Computed values

* InBaSb (Pnma): PBEsol calculated band gap 0.00 eV
* In4GaP5 (I-4), (100) surface, 18.3 Å film: HSE03 calculated band gap 1.54 eV [experiment: bulk Ga0.2In0.8P (alloy, F-43m): band gap = 1.54 eV (single crystal, 300 K, direct, absorption)]